Simulation summary

According to transition-state theory on rev-vdW-DF2//r2SCAN+rVV10, the reaction O-[C3H9Si]* + Ru(EtCp)2 → O-Ru(EtCp)* + [C3H9Si]EtCp (Ru(EtCp)2 = bis(ethylcyclopentadienyl)ruthenium) at a full inhibitor layer of (dimethylamino)trimethylsilane (bound by SiMe3(NMe2) + H* → SiC3H9* + C2H7N; 3.3 per nm²) on Si0.5Ge0.5(100), with OH on each dimer's Si and H on its Ge, on alternate sides of the row (1.22 nm² cell, gas at 10 Pa) (remark: not checked against measurements; from a constrained structure, not a true saddle; one random arrangement of the alloy; the final products' energy is unknown; with estimated vibrations) has a log10 of the net rate per site in s⁻¹, ignoring competing reactions (150 °C) of -74.5, a log10 of the net rate per site in s⁻¹, ignoring competing reactions (250 °C) of -60.4 and a log10 of the net rate per site in s⁻¹, ignoring competing reactions (350 °C) of -50.8.